At the HSE06 hybrid DFT level, N in place of As or P at the interface of In0.5Al0.5As on InP(001) (1.43×10¹⁴ per cm²) shows a dopant energy at the interface relative to that in bulk InP of -0.32 eV, a dopant energy at the interface relative to that in bulk In0.5Al0.5As of 0.24 eV, a partition energy in In0.5Al0.5As relative to InP of -0.56 eV and a band offset shift (In0.5Al0.5As − InP) of -0.01 eV.